Computed values

Ge1 Si4 [No. 160], +3% uniaxial strain parallel to [11-20] by SevenNet-l3i5 (machine-learned potential) => energy relative to the unstrained cell 6.868 meV/atom, uniaxial stress, positive in tension 3.477 GPa
Ge3 Ni4 Si1 [No. 31], +1.5% uniaxial strain parallel to [001] by PET-OMat-S (machine-learned potential) => energy relative to the unstrained cell 0.885 meV/atom, uniaxial stress, positive in tension 1.424 GPa
CdZnSe2 (cadmium zinc selenide) [No. 156], +3% shear, axes [1-100] and [0001] by Stillinger-Weber (force field) => energy relative to the unstrained cell 1.714 meV/atom, shear stress 0.724 GPa
TiMoSe4 (titanium molybdenum selenide) [No. 187], +2% uniaxial strain parallel to [0001] by PBE+D3(BJ) => energy relative to the unstrained cell 0.914 meV/atom, uniaxial stress, positive in tension 0.960 GPa
As3 In5 Sb2 [No. 119], biaxially strained by -1.6% in the (001) plane by MACE-MPA-0 (machine-learned potential) => energy relative to the unstrained cell 2.562 meV/atom, mean in-plane stress, positive in tension -0.800 GPa
Fe6 Ge1 Si1 [No. 123], biaxially strained by -2% in the (001) plane by SevenNet-0 (machine-learned potential) => energy relative to the unstrained cell 4.642 meV/atom, mean in-plane stress, positive in tension -3.286 GPa
HgZnTe2 [R3m], +1.5% shear strain between [1-100] and [0001] by rev-vdW-DF2 => energy relative to the unstrained cell 0.227 meV/atom, shear stress 0.179 GPa
TlTaO4 [Cmc21], -1.6% biaxial strain in the (001) plane by DFT (PBE) => energy relative to the unstrained cell 5.980 meV/atom, mean in-plane stress, positive in tension -4.002 GPa
scandium aluminate perovskite [No. 62], -3% uniaxial strain parallel to [001] by DFT (PBEsol) => energy relative to the unstrained cell 8.586 meV/atom, uniaxial stress, positive in tension -9.447 GPa
Li2ClBr [P3m1], +2% biaxial strain in the (0001) plane, other dimensions held by revPBE+D3(BJ) => energy relative to the unstrained cell 2.793 meV/atom, mean in-plane stress, positive in tension 1.057 GPa
SrCaAl2O6 (strontium calcium aluminum oxide) [No. 123], -0.75% uniaxial strain parallel to [001] by MACE-MPA-0 (machine-learned potential) => energy relative to the unstrained cell 0.325 meV/atom, uniaxial stress, positive in tension -1.270 GPa
CuGaBr4 (copper gallium bromide) [No. 12], -0.5% uniaxial strain parallel to [010] by DFT-LDA => energy relative to the unstrained cell 0.107 meV/atom, uniaxial stress, positive in tension -0.306 GPa